DFT results

Ag3 Pd8 in C2/m, #12 by DFT-PBEsol → density of electronic states g(E) within roughly 0.4 eV on either side of the Fermi level 1.254 states/eV per atom
Hf5 S2 Se6 Te2 in P3m1, #156, +2.4% biaxial strain in the (0001) plane, other dimensions held by DFT (LDA) → density of electronic states g(E) within roughly 0.4 eV on either side of the Fermi level 0.220 states/eV per atom
NbWTi2Te8 in Pmm2 by r²SCAN+rVV10 → density of electronic states g(E) within roughly 0.4 eV on either side of the Fermi level 0.485 states/eV per atom
Ca7 O2 Sb3 in I4/mmm, #139 by MS-PBEl → density of electronic states g(E) within roughly 0.4 eV on either side of the Fermi level 0.369 states/eV per atom
Co4 Ge1 Pt1 Ru2 Si4 in I4mm, #107 by DFT-PBEsol → density of electronic states g(E) within roughly 0.4 eV on either side of the Fermi level 0.679 states/eV per atom, degree of spin polarisation around E_F -7.77 %, maximum site-projected spin moment 0.626 Bohr magnetons
Fe14AlGe in Cmmm by WC → density of electronic states g(E) within roughly 0.4 eV on either side of the Fermi level 1.014 states/eV per atom, degree of spin polarisation around E_F 9.31 %, maximum site-projected spin moment 2.189 Bohr magnetons
Cu2SnSeTe2 in Cmc21, on the lattice of Cu2GeSeTe2 by BEEF-vdW → density of electronic states g(E) within roughly 0.4 eV on either side of the Fermi level 0.242 states/eV per atom
Cu2 Si1 Te3 in Cm, #8, Imm2 order by DFT-r2SCAN → density of electronic states g(E) within roughly 0.4 eV on either side of the Fermi level 0.152 states/eV per atom, energy relative to the ordered Cc structure 2.562 meV per atom
VPtSe2Te2 in Cm, spins parallel by HISS → density of electronic states g(E) within roughly 0.4 eV on either side of the Fermi level 0.173 states/eV per atom, degree of spin polarisation around E_F 16.47 %, maximum site-projected spin moment 1.448 Bohr magnetons
Pd4In3 in R-3, +2.25% uniaxial strain along [1-100], other dimensions held by DFT-HSE06 → density of electronic states g(E) within roughly 0.4 eV on either side of the Fermi level 0.290 states/eV per atom, strain energy per atom 4.457 meV per atom, axial stress under uniaxial loading (tensile positive) 3.441 GPa
Hf1 Ni1 O6 Sr2 in P4/mmm, #123, P4/mmm order with 33% unlike pairs by DFT-r2SCAN → density of electronic states g(E) within roughly 0.4 eV on either side of the Fermi level 0.521 states/eV per atom, maximum site-projected spin moment 0.696 Bohr magnetons, degree of spin polarisation around E_F 18.51 %
Al4 Ga3 P6 Sb1 in R3m, #160, on the lattice of Ga3Al4P6As by DFT-PBEsol → density of electronic states g(E) within roughly 0.4 eV on either side of the Fermi level 0.069 states/eV per atom
Se1 Te1 Zr1 in P21/m, #11 by r²SCAN+D3(BJ) → density of electronic states g(E) within roughly 0.4 eV on either side of the Fermi level 0.150 states/eV per atom, energy relative to the ordered C2/m structure 5.982 meV per atom
Rh1 Sn4 in P3121, #152 by DFT-HSE06 → density of electronic states g(E) within roughly 0.4 eV on either side of the Fermi level 0.244 states/eV per atom
ScPd2Sb in Fm-3m by PBEsol+SOC → density of electronic states g(E) within roughly 0.4 eV on either side of the Fermi level 0.358 states/eV per atom
Pd3 Se4 in Fd-3m, #227 by DFT (LDA) → density of electronic states g(E) within roughly 0.4 eV on either side of the Fermi level 0.530 states/eV per atom
Co3 Ir1 Mo12 in Fm-3, #202 by DFT-r2SCAN → density of electronic states g(E) within roughly 0.4 eV on either side of the Fermi level 0.874 states/eV per atom, degree of spin polarisation around E_F -19.92 %, maximum site-projected spin moment 1.750 Bohr magnetons
Ir1 La2 O5 in I4/m, #87, -1.6% biaxial strain in the (100) plane by DFT-r2SCAN → density of electronic states g(E) within roughly 0.4 eV on either side of the Fermi level 0.579 states/eV per atom, strain energy per atom 5.939 meV per atom, average in-plane stress (tensile positive) -4.036 GPa
Mg1 Ni2 Te3 in P6322, #182, -0.8% biaxial strain in the (0001) plane by DFT-PBEsol → density of electronic states g(E) within roughly 0.4 eV on either side of the Fermi level 0.584 states/eV per atom, strain energy per atom 0.999 meV per atom, average in-plane stress (tensile positive) -0.935 GPa
Al3 Ni1 Ru1 in Cmmm, #65 by OFR2 → density of electronic states g(E) within roughly 0.4 eV on either side of the Fermi level 0.457 states/eV per atom
Ir1 Ru2 Ti3 in P4/mmm, #123 by rSCAN → density of electronic states g(E) within roughly 0.4 eV on either side of the Fermi level 0.755 states/eV per atom
MgFeCl6 in R-3, spins ferromagnetic by DFT-r2SCAN → density of electronic states g(E) within roughly 0.4 eV on either side of the Fermi level 0.386 states/eV per atom, degree of spin polarisation around E_F 81.27 %, maximum site-projected spin moment 3.378 Bohr magnetons
Al2 Bi1 Ir1 O8 in Cmmm, #65 by rSCAN → density of electronic states g(E) within roughly 0.4 eV on either side of the Fermi level 0.121 states/eV per atom, degree of spin polarisation around E_F 0.02 %, maximum site-projected spin moment 1.070 Bohr magnetons
Ag2 Ca1 Se4 in I41/a, #88, at 2 GPa by DFT-PBEsol → density of electronic states g(E) within roughly 0.4 eV on either side of the Fermi level 0.319 states/eV per atom
Ni1 Sn4 in P3121, #152 by BEEF-vdW → density of electronic states g(E) within roughly 0.4 eV on either side of the Fermi level 0.449 states/eV per atom
Zn2SbTi3O8 in R-3m, -1% biaxial strain in the (10-10) plane by DFT (LDA) → density of electronic states g(E) within roughly 0.4 eV on either side of the Fermi level 0.358 states/eV per atom
Hf1 S8 Sn1 V2 in P2/m, #10, no spin by HSE06+D3(BJ) → density of electronic states g(E) within roughly 0.4 eV on either side of the Fermi level 0.369 states/eV per atom, relative energy vs. FM start 683.6 meV per V atom
Ba2 Co1 N1 Pt1 in P4/mmm, #123, at 4 GPa by DFT-HSE06 → density of electronic states g(E) within roughly 0.4 eV on either side of the Fermi level 0.091 states/eV per atom, maximum site-projected spin moment 1.706 Bohr magnetons
In9 Ir2 Sr1 in P6/mmm, #191, +2.4% biaxial strain in the (11-20) plane by DFT-PBEsol → density of electronic states g(E) within roughly 0.4 eV on either side of the Fermi level 0.326 states/eV per atom, strain energy per atom 7.723 meV per atom, average in-plane stress (tensile positive) 2.034 GPa
La6GdSe8 in Fm-3m by DFT-r2SCAN → density of electronic states g(E) within roughly 0.4 eV on either side of the Fermi level 0.581 states/eV per atom, degree of spin polarisation around E_F -8.09 %, maximum site-projected spin moment 7.088 Bohr magnetons
N8 Ti3 Y5 in R-3m, #166, +1.6% uniaxial strain along [1-100], other dimensions held by HISS → density of electronic states g(E) within roughly 0.4 eV on either side of the Fermi level 0.218 states/eV per atom, strain energy per atom 4.042 meV per atom, axial stress under uniaxial loading (tensile positive) 6.507 GPa
Cu2GeS3 in Cm, Cm order by DFT-r2SCAN → density of electronic states g(E) within roughly 0.4 eV on either side of the Fermi level 0.334 states/eV per atom, energy relative to the ordered Cc structure 91.23 meV per atom